DFT-HSE06 predicts that a Ge dangling bond (backed by two Ge and one O) with P in place of the Ge near the interface of Al2O3 on Ge(001) (0.2 Å from the bottom Al2O3/Ge(001) interface (interface 2), on the Ge side) (remark: one site in one model; not checked against measurements) has a passivation reaction energy (negative if exothermic) exchanging atoms with black P and Ge (Fermi level at mid-gap of Ge) of -0.38 eV.